RPBE//rev-vdW-DF2 run on MoO(CH3)Cl3* → MoOCl3* + CH3* on Mo(321) (remark: this method puts whole depositions too far uphill) finished: reaction energy (each species adsorbed separately) = -1.14 eV
HSE06-D3(BJ)//r²SCAN+rVV10 run on amorphous HfO2 with 6.7 OH per nm², reaction O-H* + Hf(MeCp)2Me2 → O-Hf(MeCp)Me2* + MeCpH (Hf(MeCp)2Me2 = dimethylbis(methylcyclopentadienyl)hafnium) at a full inhibitor layer of butanethiol (bound by BuSH + OH* → C4H9S* + H2O; 3.3 per nm²), 1.19 nm² cell (remark: not checked against measurements; a surface atom is drawn up, over an unknown barrier; one patch of a glass that a learned potential made) finished: reaction energy (from the separated reactants to the adsorbed products) = 1.65 eV
r²SCAN+rVV10 run on a-SiO2 slab with 4.1 surface OH per nm², reaction O-H* + Ru(EtCp)(dmpd) → O-Ru(EtCp)* + Hdmpd (Ru(EtCp)(dmpd) = (2,4-dimethylpentadienyl)(ethylcyclopentadienyl)ruthenium), 1.45 nm² cell (remark: not checked against measurements; one patch of a glass that a learned potential made; the slab has a lower form) finished: reaction energy (from the separated reactants to the adsorbed products) = -1.03 eV, reaction energy (from the separated reactants to the separated products) = 0.88 eV, reaction energy (from the separated reactants to the separated products, with the surface annealed) = 0.78 eV, desorption energy of the gaseous product = 1.91 eV
r²SCAN on r²SCAN+rVV10 geometries run on glassy Hf2Si2O5N2, reaction Si-O + H2O → Si-OH + H-O of one molecule with one Si-O bond, lowest found in a search over such bonds (remark: the same calculation in r2SCAN+rVV10 missed its lab check on reaction energies; a learned potential made the glass; the search is unsure in glasses with a metal; includes a lasting rearrangement of the glass) finished: reaction energy (from the free gas and the empty glass, negative if favourable) = -0.87 eV